We ran hybrid DFT (HSE06) on a C vacancy near the interface of SiO2 on the polar faces of 4H-SiC (0.6 Å into the 4H-SiC from interface 2, the C face, (000-1), of 4H-SiC against SiO2, at a site bonded to 4 Si) (remark: one site in one model; the defect moves or rebonds away from this site; this method missed its lab check) and found that its E(+2/+1) − E_V in terms of the 4H-SiC valence band edge is 1.42 eV, its +2/+1 defect level measured down from the conduction-band bottom of 4H-SiC is 1.72 eV, its defect level (+2/+1) above E_V of a-SiO2 is 3.77 eV, its CTL (+2/+1) depth below the a-SiO2 CBM is 3.70 eV, its E(+1/0) − E_V in terms of the 4H-SiC valence band edge is 1.91 eV and its +1/0 defect level measured down from the conduction-band bottom of 4H-SiC is 1.22 eV.